First-principles data

We ran GAM on orthorhombic SnSe (#62) (+3.6% shear, axes [100] and [010]) and found that its hole mass (harmonic mean over directions) is 0.313 m_e and its median energy of the optical transitions is 2.805 eV. As measured, unstrained SnSe (orthorhombic, distorted NaCl, Pnma) has a hole mass of 0.15 m_e.
When CaAl2SnO6 (#164) is calculated with SCAN, the computed smallest direct gap is 1.466 eV.
We ran r²SCAN on AgCu3Al6 (P3m1) and found that its density is 5.002 g/cm³, its mean distance to the nearest neighbour is 2.476 Å, its lattice constant a is 4.154 Å, its lattice constant c is 10.22 Å and its mean distance from the Ag site to its 11 nearest neighbours is 2.720 Å.
When Cs2NaYbCl6 (#225) (biaxial ε_∥ = +2.4%, (001) plane) is calculated with GGA-PBEsol (remark: doubtful: two programs disagree under PBEsol), the energy relative to the unstrained cell is 4.178 meV/atom.
We ran r²SCAN on TaNbWMo (#216) and found that its volume is 17 Å³/atom.
When Mg2CuScS4 (#121) is calculated with SCAN (remark: doubtful: it includes the strain energy of another functional's geometry), the energy of formation is -1.5 eV/atom.
When RbKZrCl6 (#82) is calculated with r²SCAN, the volume is 29 Å³/atom.
We ran HSE on ZnAl2SiN4 (I-42m) (on the lattice of ZnAl2GeN4) and found that its computed band gap is 4.6 eV.
When Pr2O2Se (P-3m1) (on the lattice of Pr2O2S) is calculated with HSE, the net moment is 0.8 μB/atom.
When Au3BiSe4 (#12) is calculated with r²SCAN, the volume is 24 Å³/atom.
We ran HSE12s on VCrB4 (#51) and found that its density of states within about 0.4 eV of the Fermi level is 0.186 states/eV per atom, its spin polarisation near the Fermi level is 28.93 % and its largest spin moment on one atom is 2.703 μB.
When Mg2PdAl (#194) is calculated with HSE, the bulk modulus is 79 GPa.
We ran GGA-PBEsol on FeCoPt5 (#160) (+1.5% uniaxial deformation along [0001]) and found that its net moment is 0.9 μB/atom.
We ran mBJ on C (#12) (-0.5% uniaxial deformation along [100]) and found that its hole mass (harmonic mean over directions) is 0.535 m_e. Experiment gives unstrained C (diamond, Fd-3m) a hole mass of 0.75 m_e (Hall effective mass).
We ran GGA-PBEsol on Rb2SiH6 (Fm-3m) and found that its mean electron mass is 0.43 m_e.
When Mn2Co4AlSi (#166) is calculated with PET-OMat-S (machine-learned potential), the lowest optical phonon at the zone centre (negative if imaginary) is 153.8 cm⁻¹.
We ran HLE17 on C5H5NSe3 (#2) and found that its mean electron mass is 1.18 m_e.
When Cr2Mn3Al (P4/mmm) (at 5 GPa) is calculated with PET-OMat-S (machine-learned potential), the volume is 11 Å³/atom.
We ran HSE on D022 VPd3 (remark: doubtful: it includes the strain energy of another functional's geometry) and found that its energy of formation is -0.4 eV/atom.
When Co3Pt4Cu5 (P3m1) (-1.5% uniaxial strain along [11-20]) is calculated with GGA-PBEsol, the mean transverse strain is 0.448 %.
When C11H20N2O3 (#1) is calculated with r2SCAN+D4 (remark: doubtful: the cell isn't fully relaxed), the hole mass (harmonic mean over directions) is 4.086 m_e.
We ran TASK on Se2S (#1) (biaxial ε_∥ = -3.6%, (001) plane) and found that its mean electron mass is 0.51 m_e.
When In7AlSb8 (Amm2) is calculated with HSE, the volume is 34 Å³/atom.
We ran HSE on BaScCuTe2Se (#36) and found that its computed smallest direct gap is 1.235 eV.
We ran r²SCAN on GeSe2 (Fdd2) and found that its volume is 30 Å³/atom.
We ran HSE on MnFe6Ge (#187) (+2.4% uniaxial deformation along [11-20]) and found that its spin polarisation near the Fermi level is -32.41 % and its largest spin moment on one atom is 3.772 μB.
When BaLaFeSnO6 (Pc) is calculated with r2SCAN+rVV10 (remark: not the ground state), the energy of formation is -2.6 eV/atom.
When MnCo5Ga4 (P4/mmm) is calculated with GGA-PBEsol, the density of states within about 0.2 eV of the Fermi level is 0.592 states/eV per atom, the spin polarisation near the Fermi level is 43.31 %, the shear modulus (Hill average) is 85.62 GPa, the Young's modulus (Hill average) is 224.9 GPa, the elastic constant C11 is 263.0 GPa and the elastic constant C12 is 162.0 GPa.
We ran HSE12s on YCoC (#131) (remark: doubtful) and found that its shear modulus (Hill average) is 60.61 GPa, its Young's modulus (Hill average) is 156.2 GPa, its elastic constant C11 is 297.6 GPa, its elastic constant C12 is 44.55 GPa, its elastic constant C13 is 56.93 GPa and its elastic constant C33 is 206.0 GPa.
We ran r²SCAN on K2BaIrO5 (#71) (pressure: 2 GPa) and found that its longest distance from Ir to its first shell of neighbours is 1.944 Å and its change in volume is -2.430 %.
When NiAs-type ScTe (-1.6% uniaxial deformation along [11-20]) is calculated with MS2, the volume is 25 Å³/atom.
When Sn4Si2TeSe (#187) is calculated with SCAN (remark: doubtful: it includes the strain energy of another functional's geometry), the energy of formation is 0.1 eV/atom.